Computed values

When a free-standing (100) slab, 0.73 nm thick, of cubic PtAl (P2_13) (6 at. layers, each face Al/Pt-term. and cut 0.92 Å above next Al/Pt layer, ordered O(ads) on top face, 4.2 at./nm², T = 300 K, I ∥ lower-conductance in-plane <100>) is calculated with r²SCAN (remark: not checked against measurements), the conductance per unit width in the ballistic limit is 2.83 G₀/nm, the Sharvin conductance per unit area is 0.300 ×10¹⁵ S/m², the ballistic G/A as a fraction of the bulk value is 1.48, the relative conductivity σ/σ_bulk (constant-τ approximation, same τ for both) is 0.822 and the ballistic conductance relative to the clean film along the same crystal direction is 0.645. We ran HSE06 on r²SCAN+rVV10 geometries on (Mg, Ti)-codoped w-AlN with Mg on 16.7% and Ti on 16.7% of cation sites ((0001) film, +2% biaxial strain, Al32Mg8Ti8N48 SQS cell, homogeneous polarization switching via the h-BN-like structure) (remark: not checked against measurements) and found that its ΔEsw (switching barrier) is 126.2 meV per formula unit. When Si–N bond cleavage in Si(NH2)(OH)2-NH2 (a silicon nitride cluster model) by HF2⁻ with NH4⁺ in aqueous solution (with 3 extra water molecules treated explicitly, 1 mol L⁻¹ preassembled etchant, via an associative pathway) is calculated with LC-ωPBE-D3(BJ)/SMD//B3LYP-D4 (remark: this method missed its lab check; the change with temperature is unreliable; ωB97M-V's Si-N barriers are far below those from measured etch rates), the log10 of the Eyring rate constant per bond (s⁻¹) at 80 °C and 1 M preassociated etchant is 7.6. When a Ga atom (bonded to 5 O; to 4 O without the defect; 3.44 Å from the defect) at interstitial H (charge -1; as a hydroxyl; nearest metals Ga at 2.3 Å, Ga at 2.5 Å, Ga at 2.6 Å, Ga at 2.7 Å and Ga at 2.7 Å) in non-crystalline In-Ga oxide of metal composition In:Ga = 1:5 is calculated with LAK on r²SCAN geometries (remark: such values missed their lab check; a learned potential made the glass; metals trap two of the electrons, and in HSE06 such forms are almost never as stable as charge +1; includes a lasting rearrangement of the glass), the C_Q(⁷¹Ga) is -8.7 MHz. We ran RPBE//rev-vdW-DF2 on CH3OH* → CH3O* + H* on Ru(10-15) with 1.2 2,4-dimethylpentadienyl ligands per nm² preadsorbed (1.69 nm² cell, dmpd: 2,4-dimethylpentadienyl) (remark: not checked against measurements) and found that its reaction energy with each species adsorbed separately is -0.68 eV. We ran PBEsol on a Na monomer on Hf(0001) (remark: the same calculation in r2SCAN+rVV10 missed its lab check on metal adatoms) and found that its energy change on adsorbing an isolated atom on the surface (negative if bound) is -2.067 eV. We ran r²SCAN on interstitial Si near the interface of Si4O5N2 on Si(001) (1.6 Å into the Si from interface 1, bonded to 5 Si at charge +2, bonded to 4 Si at charge -1) (remark: one site in one model; the defect moves or rebonds away from this site; the same calculation in HSE06 missed its lab check) and found that its effective correlation energy U_eff at charge state 0 is 1.01 eV and its effective correlation energy U_eff at charge state -1 is 0.34 eV. When zinc solute at the Σ11[1-10](332) symmetrical tilt grain boundary in face-centered cubic copper (areal solute density 1/1.20 nm⁻²) is calculated with PBEsol (remark: the same calculation in r2SCAN missed its lab check), the solute segregation energy to the lowest-energy site from a substitutional site in bulk Cu (negative if bound) is -0.14 eV. When a C atom (in C5H5MgO3; bonded to H, O and 2 C; one of 2 alike) of the adsorbed product of the step O-Mg(C5H5)* + O3 → O-Mg(C5H5O3)* (earlier: MgCp2 binds at O-H and loses Cp as CpH) on α-cristobalite SiO2(101) surface with 4.9 single silanol groups per nm² (0.61 nm⁻² coverage) is calculated with r²SCAN on r²SCAN+rVV10 geometries (remark: the product may have lower forms), the ground-state Bader charge of C is 0.40 e, the Bader atomic charge q(C) in the core-hole final state, hole charge counted is -0.60 e, the core-hole-induced increase in the adsorbate's Bader electron count (overestimates CT) is 0.07 and the initial-state C 1s CLS range over like atoms (max − min) is 0.07 eV. We ran r²SCAN+rVV10 on the reaction Sn* + 4 F* + Zn(C2H5)2(g) → Sn vacancy + SnF3(C2H5)(g) + ZnF(C2H5)(g) at a top Sn atom (originally bonded to 5 O and 1 F) on rutile-structured SnO2(110) after surface fluorination to 9.3 F/nm² (surface unit cell of 1.29 nm²) (remark: this method missed its lab check on which materials etch; sensitive to the slab's thickness) and found that its overall energy of reaction per atom etched is 4.94 eV. We ran r²SCAN+rVV10 on the reaction MeOH → OMe* + H* (dissociative adsorption) on unpassivated InP(110) surface (surface cell area 1.47 nm²) and found that its Bader charge on the reacting In atom in the transition state is 1.13 e, its Bader charge on the reacting P atom in the transition state is -0.75 e, its Bader charge on the reacting O atom in the transition state is -1.14 e and its Bader charge on the reacting H atom in the transition state is 0.13 e. When aqueous [Ca(NO3)(OH)(H2O)5] (distorted pentagonal bipyramidal, singlet, ligand bound by 1 O; ligand, in any protonation state: nitrate) is calculated with B3LYP-D4/C-PCM with no outer waters, the internuclear distance between the most positively charged H and the O bonded to it is 0.970 Å, the zero-point energy is 381.4 kJ mol⁻¹ and the calcium coordination number (CN) is 7.